First-principles data

Task: estimate the r2SCAN result for SrMgCu10 (Pmmm).
Answer: lattice parameter along the a axis 4.054 angstrom, unit cell dimension b 4.989 angstrom and lattice constant c 8.648 angstrom

Q: What does r2SCAN give for Cu6InSi (Pmm2)?
A: The lattice parameter along the a axis is 4.171 angstrom, the unit cell dimension b is 5.400 angstrom and the lattice constant c is 4.527 angstrom.

Task: estimate the r2SCAN result for Sn substituting for In (site 1 of 5) in In5Al2Sb7 (Cm) (1 in 15).
Answer: lattice parameter along the a axis 7.919 angstrom, unit cell dimension b 4.579 angstrom, lattice constant c 26.19 angstrom, average of the 4 shortest interatomic distances from the doping site 2.863 angstrom and atomic volume change ΔΩ/Ω0 0.873 %

Task: estimate the r2SCAN result for Ba2Mg6Ge3 (P-62m).
Answer: lattice parameter along the a axis 8.489 angstrom, lattice constant c 4.624 angstrom, density 3.673 g/cm^3, mean NN distance 2.891 angstrom and average distance from Ge to its 5 nearest neighbors 2.797 angstrom

Q: What does r2SCAN give for Co substituting for Ir in LaIrSiP (P4/nmm) (1 in 8)?
A: The lattice parameter along the a axis is 4.135 angstrom, the lattice constant c is 9.301 angstrom, the average of the 4 shortest interatomic distances from the doping site is 2.324 angstrom and the atomic volume change ΔΩ/Ω0 is -0.722 %.

Q: What does r2SCAN give for Ga_Ge in β-SrGeP2O8 (1 out of 4)?
A: The lattice parameter along the a axis is 7.898 angstrom, the unit cell dimension b is 5.113 angstrom, the lattice constant c is 7.351 angstrom, the average of the 6 shortest interatomic distances from the doping site is 1.948 angstrom and the atomic volume change ΔΩ/Ω0 is 1.105 %.

Q: What does PBEsol give for Ti_V in magnesium metavanadate (C2/m) (1 out of 12) (remark: doubtful: a label or description may not fit the structure that was computed)?
A: The lattice parameter along the a axis is 10.01 angstrom, the unit cell dimension b is 3.424 angstrom, the lattice constant c is 7.047 angstrom, the average of the 5 shortest interatomic distances from the doping site is 1.887 angstrom and the atomic volume change ΔΩ/Ω0 is 1.301 %.

Task: estimate the HSE06 result for Pt_Mg in ringwoodite (magnesium orthosilicate) (1 out of 16).
Answer: lattice parameter along the a axis 8.102 angstrom, average of the 6 shortest interatomic distances from the doping site 2.208 angstrom and atomic volume change ΔΩ/Ω0 1.556 %

Task: estimate the PBEsol result for Sc_Y in Y3MnAl3Si2 (P-62m) (1 out of 9) (remark: not the ground state).
Answer: lattice parameter along the a axis 6.796 angstrom, lattice constant c 4.156 angstrom, average of the 15 shortest interatomic distances from the doping site 3.160 angstrom and atomic volume change ΔΩ/Ω0 -1.265 %

Task: estimate the r2SCAN+D3(BJ) result for Nb_Hf (site 2 of 4) in Hf4SnS3Se7 (P3m1) (1 out of 12).
Answer: lattice parameter along the a axis 3.713 angstrom, lattice constant c 30.57 angstrom, average of the 6 shortest interatomic distances from the doping site 2.582 angstrom and atomic volume change ΔΩ/Ω0 -0.766 %

Task: estimate the r2SCAN result for Co substituting for Ni in Cr2NiB2 (Immm) (1 in 7).
Answer: lattice parameter along the a axis 3.025 angstrom, unit cell dimension b 4.349 angstrom, lattice constant c 6.583 angstrom, average of the 4 shortest interatomic distances from the doping site 1.989 angstrom and atomic volume change ΔΩ/Ω0 -0.096 %

Q: What does r2SCAN give for As_Te (next to 1 Cd, 2 Mg and 1 Zn) in MgCdZn2Te4 (Pm) (doped with 12.5% arsenic)?
A: The lattice parameter along the a axis is 7.368 angstrom, the unit cell dimension b is 4.394 angstrom, the lattice constant c is 7.532 angstrom, the average of the 4 shortest interatomic distances from the doping site is 2.530 angstrom and the atomic volume change ΔΩ/Ω0 is -3.228 %.

Q: What does r2SCAN give for Sc3Cu2Ga9 (C2/m)?
A: The lattice parameter along the a axis is 10.54 angstrom, the unit cell dimension b is 11.73 angstrom and the lattice constant c is 4.013 angstrom.

Task: estimate the r2SCAN result for silver(I) fluoride (P63/mmc).
Answer: lattice parameter along the a axis 3.141 angstrom, lattice constant c 6.612 angstrom, density 7.458 g/cm^3, mean NN distance 2.454 angstrom and average distance from Ag to its 6 nearest neighbors 2.454 angstrom
Measurements on AgF (Fm-3m) find a density of 7.076 g/cm³ (293 K).

Task: estimate the r2SCAN result for TaWRu6 (P4/mmm).
Answer: lattice parameter along the a axis 3.851 angstrom and lattice constant c 7.713 angstrom

Q: What does PBEsol give for Ga_Al in Hf2Ir2CoNiAl2 (P-4m2) (doped with 12.5% gallium)?
A: The lattice parameter along the a axis is 4.354 angstrom, the lattice constant c is 6.167 angstrom, the average of the 8 shortest interatomic distances from the doping site is 2.686 angstrom and the atomic volume change ΔΩ/Ω0 is -0.017 %.

Task: estimate the r2SCAN result for BaPd2PSb (Fmmm).
Answer: lattice parameter along the a axis 6.477 angstrom, unit cell dimension b 6.480 angstrom and lattice constant c 21.19 angstrom

Q: What does r2SCAN+rVV10 give for Pt_Ta in tantalum disulfide (R-3m) (doped with 12.5% platinum)?
A: The lattice parameter along the a axis is 3.377 angstrom, the lattice constant c is 35.94 angstrom, the average of the 6 shortest interatomic distances from the doping site is 2.460 angstrom and the atomic volume change ΔΩ/Ω0 is 0.443 %.

Q: What does r2SCAN give for P_Se in Pd5Se2 (P-1) (1 out of 8)?
A: The lattice parameter along the a axis is 5.559 angstrom, the unit cell dimension b is 5.965 angstrom, the lattice constant c is 7.497 angstrom, the average of the 7 shortest interatomic distances from the doping site is 2.353 angstrom and the atomic volume change ΔΩ/Ω0 is -0.868 %.

Q: What does r2SCAN give for Ca3Mg2Ag (P4/mmm)?
A: The lattice parameter along the a axis is 3.755 angstrom and the lattice constant c is 12.38 angstrom.

Task: estimate the HSE06 result for Lu_La in LaCN2F (Cmcm) (1 out of 6).
Answer: lattice parameter along the a axis 3.758 angstrom, unit cell dimension b 8.954 angstrom, lattice constant c 7.738 angstrom, average of the 9 shortest interatomic distances from the doping site 2.509 angstrom and atomic volume change ΔΩ/Ω0 -1.782 %

Q: What does r2SCAN give for Sr3ZnN (R-3m)?
A: The lattice parameter along the a axis is 7.401 angstrom and the lattice constant c is 9.075 angstrom.

Q: What does r2SCAN give for IrSn (P-3m1)?
A: The lattice parameter along the a axis is 3.988 angstrom and the lattice constant c is 5.637 angstrom.

Task: estimate the r2SCAN result for Cd substituting for In (site 2 of 2) in Mg5In4Ga (P4/mmm) (1 in 16).
Answer: lattice parameter along the a axis 3.196 angstrom, lattice constant c 21.32 angstrom, average of the 12 shortest interatomic distances from the doping site 3.159 angstrom and atomic volume change ΔΩ/Ω0 -0.456 %

Task: estimate the r2SCAN result for CoPtCu2 (I-4m2).
Answer: lattice parameter along the a axis 3.696 angstrom, lattice constant c 7.324 angstrom, density 12.65 g/cm^3, mean NN distance 2.602 angstrom and smallest interatomic separation 2.602 angstrom

Q: What does r2SCAN give for Sc_Zr (8-fold site) in Zr5NiSb3 (P63/mcm) (1 out of 20)?
A: The lattice parameter along the a axis is 8.612 angstrom, the lattice constant c is 5.788 angstrom, the average of the 8 shortest interatomic distances from the doping site is 2.993 angstrom and the atomic volume change ΔΩ/Ω0 is -0.004 %.

Q: What does r2SCAN give for Ag_Rh in Rh6B2Sn3Bi2 (P-62m) (1 out of 12)?
A: The lattice parameter along the a axis is 6.726 angstrom, the lattice constant c is 5.701 angstrom, the average of the 2 shortest interatomic distances from the doping site is 2.389 angstrom and the atomic volume change ΔΩ/Ω0 is 1.998 %.

Q: What does PBEsol give for W_V (8-fold site) in V3Mn4Si (R-3m) (1 out of 12)?
A: The lattice parameter along the a axis is 3.992 angstrom, the lattice constant c is 19.68 angstrom, the average of the 8 shortest interatomic distances from the doping site is 2.466 angstrom and the atomic volume change ΔΩ/Ω0 is 0.918 %.

Q: What does r2SCAN give for Cd substituting for Zn in ZnSb2 (P43212) (1 in 8)?
A: The lattice parameter along the a axis is 5.979 angstrom, the lattice constant c is 21.31 angstrom, the average of the 4 shortest interatomic distances from the doping site is 2.804 angstrom and the atomic volume change ΔΩ/Ω0 is 1.839 %.

Q: What does HSE06 give for In_Nb in ferroelectric lithium niobate (1 out of 8)?
A: The lattice parameter along the a axis is 5.139 angstrom, the lattice constant c is 14.07 angstrom, the average of the 6 shortest interatomic distances from the doping site is 2.121 angstrom and the atomic volume change ΔΩ/Ω0 is 1.871 %.

Q: What does r2SCAN give for Pt_Cu in AgCu2Ga2 (P4/mbm) (1 out of 12)?
A: The lattice parameter along the a axis is 7.273 angstrom, the lattice constant c is 2.743 angstrom, the average of the 12 shortest interatomic distances from the doping site is 2.781 angstrom and the atomic volume change ΔΩ/Ω0 is 0.721 %.

Task: estimate the r2SCAN result for Cl_S in Cd4SSe3 (Pmm2) (1 out of 4).
Answer: lattice parameter along the a axis 4.329 angstrom, unit cell dimension b 8.646 angstrom, lattice constant c 6.091 angstrom, average of the 4 shortest interatomic distances from the doping site 2.814 angstrom and atomic volume change ΔΩ/Ω0 2.026 %